Within r²SCAN, Ba2AlSn3 in Cm, no. 8 (remark: metallic, and in good metals electrons carry most of the heat) is found to have a ratio of bulk modulus to shear modulus of 1.48, a speed of longitudinal sound waves of 3.67 km s⁻¹, a transverse speed of sound of 2.19 km s⁻¹, a mean sound velocity vm of 2.42 km s⁻¹, a Debye temperature (ΘD) of 222 K and an amorphous limit of the lattice thermal conductivity of 0.42 W/(m K). Ca2YbSbBr3 in P4/mmm was studied in r2SCAN+rVV10, where its in-plane (ab) electron effective mass equals 0.52 m_0 and its effective electron mass in the c direction equals 0.28 m_0. HfTiCu in P4/mmm, no. 123 was studied in r²SCAN, where its bulk modulus equals 129 GPa. CaYbC2Br in P-1 was studied in r²SCAN, where its plasma frequency ωp equals 2.35 eV, its root-mean-square Fermi velocity equals 2.98 ×10⁵ m/s, its ρ0 × λ equals 28.1 ×10⁻¹⁶ Ω m², its ωp,min equals 0.89 eV, its maximum plasma frequency equals 2.94 eV and its product of resistivity and electron mean free path along the most favourable axis equals 19.6 ×10⁻¹⁶ Ω m². AgSn2 in I4/mmm, no. 139 was studied in r²SCAN, where its width of the hyperbolic frequency range equals 0.00 eV and its mean interband ε″ (800–2500 nm) equals 49. MgGa2Br2Cl6 in P-3, no. 147 was studied in r2SCAN+rVV10, where its energy offset between the first and second valence bands equals 0.10 eV. Within r2SCAN+rVV10, Li2Tl2USe4 in C2/m is found to have a μ0M of 0.10 T. Within r²SCAN, CoIrAs6 in C2/m, no. 12 is found to have a Bader volume averaged over Co sites of 11.6 Å3, a Bader volume averaged over Ir sites of 19.1 Å3 and a Bader volume averaged over As sites of 19.2 Å3. Within r²SCAN, LiRaYO3 in Cmcm, no. 63 is found to have an energy above the ground-state hull of 0.0 meV atom⁻¹, a crystal binding energy relative to isolated atoms of 5.61 eV per atom, a D_calc of 6.72 g/cc and a DFT+SOC formation energy of -2.994 eV per atom. Within r²SCAN, ScNi4Ag in F-43m is found to have an imaginary part of the interband dielectric function at 0.5 eV of 93, an imaginary part of the interband dielectric function at 0.75 eV of 66, an imaginary part of the interband dielectric function at 1 eV of 51, an imaginary part of the interband dielectric function at 1.25 eV of 42, an imaginary part of the interband dielectric function at 1.5 eV of 36 and an imaginary part of the interband dielectric function at 2 eV of 19. Within r2SCAN+rVV10, KNa2AuS2 in Pnnm, no. 58 is found to have a dNN(Au–S) of 2.31 Å, a dNN(Na–S) of 2.81 Å and a dNN(K–S) of 3.25 Å. Within r²SCAN, LiPuO3 in Pnma, no. 62 is found to have an electron effective mass along the b axis of 1.7 m_0, an effective electron mass in the c direction of 2.6 m_0 and an electron effective mass along the a axis of 3.2 m_0. CH5N5O in Fdd2, no. 43 was studied in r2SCAN+rVV10, where its heat of formation equals -0.28 eV per atom. Within r²SCAN, Zr2Ni3CuGa2 in P3m1, no. 156 is found to have a calculated bandgap energy of 0.00 eV. Within r2SCAN+U, Rb2NiPd3F12 in C2, no. 5 is found to have a dNN(Ni–F) of 1.96 Å, a dNN(Pd–F) of 1.96 Å and a dNN(Rb–F) of 2.89 Å. MgCu9In2 in R-3m, no. 166 was studied in r²SCAN, where its main component Vzz of the EFG tensor at Mg equals 1.10 ×10²¹ V/m², its η of the EFG at Mg equals 0.00, its Mg NQCC (absolute value) equals 5.29 MHz, its highest-frequency Mg NQR line equals 1.59 MHz, its main component Vzz of the EFG tensor at In equals 2.72 ×10²¹ V/m² and its η of the EFG at In equals 0.00.